First-principles data

1. ZrNbSi2 (zirconium niobium silicide) (P4/mbm): DFT (r2SCAN) mean atomic volume 16.6 Å³ per atom
2. NaLiCuOF2 (I4/mmm): DFT (r2SCAN) mean atomic volume 10.8 Å³ per atom
3. RbIn3Al4Se8 (P1): r²SCAN+rVV10 mean atomic volume 27.3 Å³ per atom
4. Ga2NbO5 (Cc): DFT (r2SCAN) mean atomic volume 11.8 Å³ per atom
5. HoGaBr6 (holmium gallium bromide) (P-1): r²SCAN+rVV10 mean atomic volume 32.1 Å³ per atom
6. Sr2LaO3 (strontium lanthanum oxide) (Pnma): DFT (r2SCAN) mean atomic volume 20.6 Å³ per atom
7. Co-Pd-Zn compound CoPdZn2 (P4/mmm): DFT (r2SCAN) mean atomic volume 13.1 Å³ per atom
8. TiIr2O7 (titanium iridium oxide) (C2/c): r²SCAN+rVV10 mean atomic volume 10.5 Å³ per atom
9. Al2Te2S (P2_1/c): r²SCAN+rVV10 mean atomic volume 28.8 Å³ per atom
10. Fe2AlGe (iron aluminum germanide) (I4/mmm): DFT (r2SCAN) mean atomic volume 12.5 Å³ per atom
11. Sr2RuIO6 (P-1): DFT (r2SCAN) mean atomic volume 15.3 Å³ per atom
12. Fe-Rh-Al compound Fe2Rh3Al5 (P4/mmm): DFT (r2SCAN) mean atomic volume 12.9 Å³ per atom
13. Co11Ni2Ga3 (R-3m): DFT (r2SCAN) mean atomic volume 11.4 Å³ per atom
14. Y2C3 (yttrium carbide) (C2/m): DFT (r2SCAN) mean atomic volume 14.1 Å³ per atom
15. MnB4O7 (Pmn2_1): r²SCAN+U mean atomic volume 8.1 Å³ per atom
16. P8Se3S17 (C2): DFT (r2SCAN) mean atomic volume 25.8 Å³ per atom
17. MgSO4·5H2O (P-1): r²SCAN+rVV10 mean atomic volume 8.3 Å³ per atom
18. NiAlAsSe (R-3m): r²SCAN+rVV10 mean atomic volume 18.7 Å³ per atom
19. Fe5Be6Zn2 (R-3m): DFT-PBEsol mean atomic volume 9.4 Å³ per atom
20. PtGaTaTe5 (platinum gallium tantalum telluride) (P-3): r²SCAN+rVV10 mean atomic volume 28.2 Å³ per atom
21. W3N5 (tungsten nitride) (C2/m): DFT (r2SCAN) mean atomic volume 11.3 Å³ per atom
22. Sr2CrF6 (P4/mbm): r²SCAN+U mean atomic volume 17.0 Å³ per atom
23. Os2SnB (osmium tin boride) (Pmmn): DFT (r2SCAN) mean atomic volume 14.3 Å³ per atom
24. CuMnSc2O5 (P-6m2): r²SCAN+U mean atomic volume 12.0 Å³ per atom